r2SCAN predicts that Pb substituting for In in InGa2 [Fd-3m] (1 in 8) (remark: doubtful: the k-mesh, or the interpolation on it, may be too coarse) has an a of 8.001 Å, a ⟨dNN⟩ (dopant site, 16-fold coordination) of 3.403 Å and a relative change in volume per atom of 1.284 %.

r2SCAN gives a substitutional zinc impurity at the aluminum site (ZnAl) (site 1 of 6) in ordered AlAs0.5Sb0.5 [Pm] (1 in 12) an a of 7.290 Å, a b of 4.118 Å, a lattice constant c of 10.36 Å, a ⟨dNN⟩ (dopant site, 4-fold coordination) of 2.544 Å and a relative change in volume per atom of -0.671 %.

r2SCAN predicts that a substitutional cobalt impurity at the palladium site (CoPd) in PdAu3 [P63/mmc] (1 in 6) has an a of 5.700 Å, a lattice constant c of 4.770 Å, a ⟨dNN⟩ (dopant site, 12-fold coordination) of 2.849 Å and a relative change in volume per atom of -0.495 %.

r2SCAN+D3(BJ) gives YTeBr [Pmmn] an a of 4.216 Å, a b of 6.080 Å and a lattice constant c of 8.133 Å.

HSE06 predicts that Pb3S2I2 [C2/m] has an a of 14.02 Å, a b of 4.293 Å, a lattice constant c of 8.534 Å, a mass per unit volume of 6.161 g/cm3, an average distance from each atom to its closest neighbor of 2.905 Å and a β (conventional cell) of 99.48 degrees.

HSE06 predicts that a substitutional germanium impurity at the phosphorus site (GeP) in dugganite-type Pb3Mn3P2TeO14 (1 in 4) (remark: not the ground state) has an a of 8.611 Å, a lattice constant c of 5.307 Å, a ⟨dNN⟩ (dopant site, 4-fold coordination) of 1.755 Å and a relative change in volume per atom of -0.199 %.

r2SCAN gives P substituting for N in Zr3GaN2 [P63/mmc] (1 in 12) an a of 3.278 Å, a lattice constant c of 19.47 Å, a ⟨dNN⟩ (dopant site, 6-fold coordination) of 2.470 Å and a relative change in volume per atom of 2.575 %.

r2SCAN gives a substitutional yttrium impurity at the indium site (YIn) in InPS2Se2 [P1] (1 in 6) an a of 5.960 Å, a b of 6.098 Å, a lattice constant c of 6.250 Å, a ⟨dNN⟩ (dopant site, 4-fold coordination) of 2.748 Å and a relative change in volume per atom of 0.994 %.

r2SCAN predicts that K2CuP [Cmcm] has an a of 9.849 Å, a b of 7.406 Å and a lattice constant c of 5.706 Å.

r2SCAN predicts that ZrNiCuZn [F-43m] has an a of 6.111 Å.

r2SCAN predicts that a substitutional cadmium impurity at the silicon site (CdSi) in tetragonal yttrium disilicide (1 in 20) has an a of 4.010 Å, a lattice constant c of 14.52 Å, a ⟨dNN⟩ (dopant site, 3-fold coordination) of 2.476 Å and a relative change in volume per atom of 1.510 %.

r2SCAN predicts that RhNi3 [Pmmn] has an a of 4.106 Å, a b of 5.082 Å, a lattice constant c of 4.407 Å, a mass per unit volume of 10.08 g/cm3, an average distance from each atom to its closest neighbor of 2.499 Å and a smallest interatomic separation of 2.487 Å.

r2SCAN predicts that a substitutional rhenium impurity at the manganese site (ReMn) in SrMnP [P4/nmm] (1 in 8) (remark: doubtful) has an a of 3.819 Å, a lattice constant c of 9.557 Å, a ⟨dNN⟩ (dopant site, 4-fold coordination) of 2.362 Å and a relative change in volume per atom of 3.014 %.

r2SCAN predicts that ordered Hf3In0.5Al0.5 [P4/mmm] has an a of 4.368 Å and a lattice constant c of 8.728 Å.

r2SCAN predicts that ordered Cd0.125Zn0.875O [Amm2] has an a of 6.597 Å, a b of 7.791 Å and a lattice constant c of 7.989 Å.

r2SCAN predicts that Ni substituting for Mn (site 1 of 2) in RuMn3S6 [R-3] (1 in 9) (remark: not the ground state) has an a of 6.002 Å, a lattice constant c of 16.35 Å, a ⟨dNN⟩ (dopant site, 6-fold coordination) of 2.394 Å and a relative change in volume per atom of -1.272 %.

r2SCAN predicts that Y3ScAl4 [P4/mmm] has an a of 3.532 Å and a lattice constant c of 14.32 Å.

r2SCAN predicts that Pd substituting for Ni in WCo2Ni [P4/mmm] (1 in 8) has an a of 3.643 Å, a lattice constant c of 3.472 Å, a ⟨dNN⟩ (dopant site, 12-fold coordination) of 2.581 Å and a relative change in volume per atom of 1.279 %.

r2SCAN predicts that a substitutional tin impurity at the indium site (SnIn) (site 1 of 3) in ordered In0.875Ga0.125P [Fmm2] (1 in 14) has an a of 8.366 Å, a b of 16.56 Å, a lattice constant c of 11.63 Å and a relative change in volume per atom of 0.729 %.

r2SCAN predicts that a substitutional gallium impurity at the aluminum site (GaAl) (8-fold site) in Pd5Al3 [Pbam] (1 in 12) has an a of 5.382 Å, a b of 10.53 Å, a lattice constant c of 4.040 Å, a ⟨dNN⟩ (dopant site, 8-fold coordination) of 2.565 Å and a relative change in volume per atom of 0.157 %.

r2SCAN predicts that a substitutional gallium impurity at the aluminum site (GaAl) (site 3 of 4) in NbMoCoAl9 [P312] (1 in 27) has an a of 4.891 Å, a lattice constant c of 8.694 Å, a ⟨dNN⟩ (dopant site, 12-fold coordination) of 2.791 Å and a relative change in volume per atom of 0.041 %.

r2SCAN gives NbMo5 [C2/m] an a of 9.511 Å, a b of 4.487 Å and a lattice constant c of 5.500 Å.

r2SCAN gives a substitutional bismuth impurity at the tellurium site (BiTe) in Ga2SeTe2 [Cm] (1 in 14) an a of 7.290 Å, a b of 12.14 Å, a lattice constant c of 4.159 Å, a ⟨dNN⟩ (dopant site, 3-fold coordination) of 2.736 Å and a relative change in volume per atom of -0.215 %.

HSE06 gives a substitutional sulfur impurity at the chlorine site (SCl) (3-fold site) in α-Y2NCl3 (1 in 12) an a of 12.87 Å, a b of 6.701 Å, a lattice constant c of 6.114 Å, a ⟨dNN⟩ (dopant site, 3-fold coordination) of 2.830 Å and a relative change in volume per atom of 0.489 %.

r2SCAN predicts that a substitutional calcium impurity at the strontium site (CaSr) in SrPt4Ga2Al [R-3m] (1 in 4) has an a of 4.281 Å, a lattice constant c of 27.21 Å, a ⟨dNN⟩ (dopant site, 14-fold coordination) of 3.399 Å and a relative change in volume per atom of -1.154 %.

r2SCAN gives Fe5Pt4Pd [P2/m] an a of 4.611 Å, a b of 2.735 Å and a lattice constant c of 11.07 Å.

r2SCAN predicts that Ti4W [P21/m] has an a of 5.213 Å, a b of 4.603 Å, a lattice constant c of 7.148 Å, a mass per unit volume of 7.411 g/cm3, an average distance from each atom to its closest neighbor of 2.625 Å and a β (conventional cell) of 101.3 degrees.

r2SCAN+D3(BJ) predicts that WVS4 [Pmma] has an a of 12.07 Å, a b of 3.168 Å, a lattice constant c of 5.501 Å, a mass per unit volume of 5.731 g/cm3, an average distance from each atom to its closest neighbor of 2.358 Å and an average layer-to-layer distance of 6.036 Å.

r2SCAN gives a substitutional cesium impurity at the barium site (CsBa) in Ba2Pd4CuSn3 [P-4m2] (1 in 8) an a of 4.669 Å, a lattice constant c of 10.86 Å, a ⟨dNN⟩ (dopant site, 18-fold coordination) of 3.658 Å and a relative change in volume per atom of 0.671 %.

r2SCAN predicts that a substitutional aluminum impurity at the gallium site (AlGa) (site 1 of 3) in Y2Cu3InGa4 [C222] (1 in 12) has an a of 5.780 Å, a b of 5.808 Å, a lattice constant c of 10.67 Å, a ⟨dNN⟩ (dopant site, 4-fold coordination) of 2.457 Å and a relative change in volume per atom of 0.065 %.

PBEsol predicts that a substitutional rhenium impurity at the lead site (RePb) in galena (lead sulphide) [Fm-3m] (1 in 16) has an a of 5.858 Å, a ⟨dNN⟩ (dopant site, 6-fold coordination) of 2.455 Å and a relative change in volume per atom of -2.282 %.

r2SCAN predicts that a substitutional scandium impurity at the zinc site (ScZn) in Cu2ZnSnS4 (copper zinc tin sulphide) [I-4] (1 in 4) has an a of 5.447 Å, a lattice constant c of 10.93 Å, a ⟨dNN⟩ (dopant site, 4-fold coordination) of 2.461 Å and a relative change in volume per atom of 2.337 %.